Computed values

Within MACE-MPA-0 (machine-learned potential), AlAgSr2 [No. 123] is found to have a min. optical phonon freq. at Γ (imag. as negative) of 46.85 cm⁻¹.
Ti2ZnN [P63/mmc] (+1% biaxial strain in the (0001) plane) was studied in PBEsol+DMFT, where its largest paramagnetic-state d-shell local moment at long times equals 0.087 μ_B, its maximum equal-time d-shell moment equals 1.576 μ_B and its quasi-particle mass in units of the bare band mass equals 1.176.
Within r2SCAN, MoMgN2 [No. 194] is found to have a c33 of 557.8 GPa, a c44 of 183.8 GPa, a ν_VRH of 0.195, a polycrystalline longitudinal sound velocity of 9.184 km s⁻¹, a transverse wave speed c_T in a polycrystalline solid of 5.652 km s⁻¹ and a Debye temperature Θ_D from the average sound velocity of 872.1 K.
Within HSE06+D3, OsO4 [No. 121] (at 6 GPa) is found to have an a-axis lattice constant of 4.137 Å and a mass density of 6.383 g/cm3. In the lab, OsO4 (monoclinic, C2/c) at ambient pressure shows a density of 5.1 g/cm³ (298 K).
Within r2SCAN+D4, α-MgCl2 (+5.4% shear strain between [1-100] and [11-20]) is found to have a strain energy of 5.865 meV per atom and a shearing stress of 1.560 GPa.
Within r2SCAN, Cu3AsSe4 [P-43m] is found to have a volume of 21 Å3/atom.
Within PBEsol, Zr2Mo3HfC2N4 [No. 38] is found to have a density of states within about 0.4 eV of the Fermi energy of 0.510 states/eV per atom and a highest Γ-point phonon frequency of the simulation cell of 710.8 cm⁻¹.
Zn5MgS5Se [No. 156] was studied in MVS, where its average electron effective mass equals 0.23 mₑ.
Within PBEsol, B19 PtTi (-1% biaxial strain in the (001) plane) (remark: without LO-TO splitting) is found to have a maximum zone-center phonon frequency (no LO-TO splitting) of 270 cm⁻¹.
YRuRh2C [P4/mmm] was studied in r2SCAN+D3(BJ)-ATM, where its heat of formation equals -0.5 eV/atom.
Within r2SCAN, Ag2SiS3 [No. 9] (at 8 GPa) is found to have a min. optical phonon freq. at Γ (imag. as negative) of 36.49 cm⁻¹, an ε_∞ (isotropic average) of 7.193 and a zero-frequency electronic refractive index (directional average) of 2.682.
Within PET-OMAD-S (machine-learned potential), BiLaO2Br2 [No. 99] (remark: doubtful: it relaxed to a cell whose proportions differ from the given one's by over 8%; without LO-TO splitting) is found to have a maximum zone-center phonon frequency (no LO-TO splitting) of 483 cm⁻¹.